Computed values

## ScGaBr4 (space group No. 12)
r²SCAN+rVV10 results
valence-band density-of-states effective mass: 0.74 m0
effective density of states for holes at T = 300 K: 1.6e+19 cm^-3
energy separation ΔE to the next valence band: 1.49 eV

## vanadium(IV) fluoride (space group No. 14)
r²SCAN+U+rVV10 results
valence-band density-of-states effective mass: 22 m0
effective density of states for holes at T = 300 K: 2.7e+21 cm^-3
spacing between the uppermost valence band and the next one of like spin: 2.17 eV

## LaPS4 (space group No. 14)
r²SCAN+rVV10 results
valence-band density-of-states effective mass: 2.7 m0
effective density of states for holes at T = 300 K: 1.1e+20 cm^-3
energy separation ΔE to the next valence band: 0.00 eV

## Tl2VIBr5 (space group No. 44)
r²SCAN+U+rVV10 results
valence-band density-of-states effective mass: 1.2 m0
effective density of states for holes at T = 300 K: 3.5e+19 cm^-3
spacing between the uppermost valence band and the next one of like spin: 0.00 eV

## GdTmCl6 (space group No. 5)
r²SCAN+rVV10 results
valence-band density-of-states effective mass: 1.5 m0
effective density of states for holes at T = 300 K: 4.8e+19 cm^-3
spacing between the uppermost valence band and the next one of like spin: 0.19 eV
splitting between the highest spin-up and highest spin-down valence states: 0.13 eV

## C15H10CsNO5 (space group No. 4)
r²SCAN+rVV10 results
valence-band density-of-states effective mass: 8.8 m0
effective density of states for holes at T = 300 K: 6.5e+20 cm^-3
energy separation ΔE to the next valence band: 0.00 eV

## PdSe8Cl2 (space group Pbca)
r²SCAN+rVV10 results
valence-band density-of-states effective mass: 4.0 m0
effective density of states for holes at T = 300 K: 2e+20 cm^-3
energy separation ΔE to the next valence band: 0.00 eV

## MgPSe2S (space group No. 12)
r²SCAN+rVV10 results
valence-band density-of-states effective mass: 2.0 m0
effective density of states for holes at T = 300 K: 7.1e+19 cm^-3
energy separation ΔE to the next valence band: 0.26 eV

## RbUI4 (space group No. 12)
r²SCAN+rVV10 results
valence-band density-of-states effective mass: 9.3 m0
effective density of states for holes at T = 300 K: 7.1e+20 cm^-3
spacing between the uppermost valence band and the next one of like spin: 0.00 eV

## CuSeO3 (space group P21/m)
r²SCAN+rVV10 results
valence-band density-of-states effective mass: 5.8 m0
effective density of states for holes at T = 300 K: 3.5e+20 cm^-3
spacing between the uppermost valence band and the next one of like spin: 0.10 eV

## SrHg2Cl6 (space group No. 12)
r²SCAN+rVV10 results
valence-band density-of-states effective mass: 2.2 m0
effective density of states for holes at T = 300 K: 7.9e+19 cm^-3
energy separation ΔE to the next valence band: 0.00 eV

## BiPaS4 (space group No. 12)
r²SCAN+rVV10 results
valence-band density-of-states effective mass: 0.92 m0
effective density of states for holes at T = 300 K: 2.2e+19 cm^-3
energy separation ΔE to the next valence band: 0.54 eV

## LuBr3 (space group C2/m)
r²SCAN+rVV10 results
valence-band density-of-states effective mass: 2.9 m0
effective density of states for holes at T = 300 K: 1.2e+20 cm^-3
energy separation ΔE to the next valence band: 0.06 eV

## thulium trinitrate (space group No. 14)
r²SCAN+rVV10 results
valence-band density-of-states effective mass: 8.4 m0
effective density of states for holes at T = 300 K: 6.1e+20 cm^-3
energy separation ΔE to the next valence band: 0.00 eV

## Al2Se3 (space group P21/c)
r²SCAN+rVV10 results
valence-band density-of-states effective mass: 5.6 m0
effective density of states for holes at T = 300 K: 3.3e+20 cm^-3
energy separation ΔE to the next valence band: 0.00 eV

## Tl2TiS3 (space group P21/m)
r²SCAN+rVV10 results
valence-band density-of-states effective mass: 1.1 m0
effective density of states for holes at T = 300 K: 2.8e+19 cm^-3
energy separation ΔE to the next valence band: 0.39 eV

## YPSe2S2 (space group P-1)
r²SCAN+rVV10 results
valence-band density-of-states effective mass: 3.8 m0
effective density of states for holes at T = 300 K: 1.9e+20 cm^-3
energy separation ΔE to the next valence band: 0.42 eV

## C6H4BrHgNO2 (space group No. 15)
r²SCAN+rVV10 results
valence-band density-of-states effective mass: 6.6 m0
effective density of states for holes at T = 300 K: 4.2e+20 cm^-3
energy separation ΔE to the next valence band: 0.00 eV

## SrB2O(OH)6·2H2O (space group No. 2)
r²SCAN+rVV10 results
valence-band density-of-states effective mass: 14 m0
effective density of states for holes at T = 300 K: 1.3e+21 cm^-3
energy separation ΔE to the next valence band: 0.02 eV

## stannous monofluorophosphate (space group No. 14)
r²SCAN+rVV10 results
valence-band density-of-states effective mass: 1.7 m0
effective density of states for holes at T = 300 K: 5.6e+19 cm^-3
energy separation ΔE to the next valence band: 0.22 eV

## TiBrCl (space group No. 31)
r²SCAN+U+rVV10 results
valence-band density-of-states effective mass: 19 m0
effective density of states for holes at T = 300 K: 2e+21 cm^-3
spacing between the uppermost valence band and the next one of like spin: 0.00 eV

## Sn2SeS3 (space group Pmn21)
r²SCAN+rVV10 results
valence-band density-of-states effective mass: 2.0 m0
effective density of states for holes at T = 300 K: 7e+19 cm^-3
energy separation ΔE to the next valence band: 0.03 eV

## SnO (space group Cmce)
r²SCAN+rVV10 results
valence-band density-of-states effective mass: 1.4 m0
effective density of states for holes at T = 300 K: 4.1e+19 cm^-3
energy separation ΔE to the next valence band: 1.24 eV

## KH2ICl8 (space group No. 2)
r²SCAN+rVV10 results
valence-band density-of-states effective mass: 3.0 m0
effective density of states for holes at T = 300 K: 1.3e+20 cm^-3
energy separation ΔE to the next valence band: 0.37 eV